Computed values

| Crystal | Symmetry | Theory | Remark | Magnetization M [μB/atom] |
|---|---|---|---|---|
| RbLaTc2O6 | Fm-3m | r²SCAN | - | 0.00 |
| K2BeF4 | No. 216 | HSE06 | - | 0.00 |
| CaMnO3 | Pnma | PBE | - | 0.00 |
| IBr | No. 63 | rev-vdW-DF2 | - | 0.00 |
| LiCaCo2B2 | No. 65 | r²SCAN | - | 0.23 |
| ordered CsAuI0.5Cl2.5 | No. 25 | r2SCAN+rVV10 | - | 0.00 |
| Cu3Mn2O6 | C2/m | r²SCAN | the magnetic order is undecided | 0.00 |
| Cd2B2O5 | No. 7 | r2SCANh | - | 0.00 |
| Pa2SiSe | No. 166 | r²SCAN | - | 0.00 |
| NaSiBS4 | No. 82 | r²SCAN | - | 0.00 |
| Ba2OIBr | No. 46 | r2SCAN+rVV10 | - | 0.00 |
| Li4Sr3Ge2N6 | No. 12 | HSEsol | - | 0.00 |
| GeS2 | No. 33 | r²SCAN | - | 0.00 |
| GdAg2 | No. 74 | r2SCAN+rVV10 | - | 2.56 |
| Na2TeI6 | No. 148 | r2SCAN+rVV10 | - | 0.00 |
| Rb3Co2O5 | No. 40 | r2SCAN+U | the magnetic order is undecided | 0.10 |
| Y5Mg3 | No. 123 | PBE | - | 0.00 |
| Hf5Al3B | P63/mcm | r²SCAN | - | 0.00 |
| BaBe2Se3 | No. 63 | r²SCAN | - | 0.00 |
| BrF2 | No. 5 | r2SCAN+rVV10 | - | 0.00 |
| WICl3 | No. 65 | HSEsol | - | 0.00 |
| CoAsP2 | No. 71 | r2SCAN+rVV10 | - | 0.00 |
| SrPt4Sn2 | No. 140 | PBE | - | 0.00 |
| BaMnPF | No. 129 | r²SCAN | - | 0.00 |